DFT results

* Co₂NiCu (space group Imm2), [100]–[010] shear strain: +1.2%: PBEsol mean nearest-neighbour (NN) spacing 2.446 Å, shortest bond length from Co to its first coordination sphere 2.444 Å, maximum distance from Co to its first-shell neighbors 2.508 Å